PET-MAD-S 1.6 (machine-learned potential) run on LaSc2InN4 (space group P4/mmm) finished: energy of formation = -1.25 eV/atom
mBEEF run on mercury gallium selenide (space group P4̄2m) finished: energy of formation = -0.51 eV/atom